DFT results

Q: What does RPBE ΔSCF on r2SCAN+rVV10 geometries give for a surface Ir atom (bonded to H and 9 Ir, and to Si of the adsorbate; 0.2 Å above the adsorbate-free surface's top heavy atom) beside reacted SiH2I2 (split into SiH (on Ir), H (on Ir) and 2 × I (on Ir)) on adsorbate-free Ir(111) (adsorbed at an areal density of 0.98/nm²) (remark: its lab check passed, but had no case like this; other products may be lower)?
A: The iridium 4f7/2 electron binding energy below the Fermi level after calibration against a single experimental peak is 60.74 eV and the Ir 4f7/2 binding energy shift relative to the substrate peak is -0.07 eV.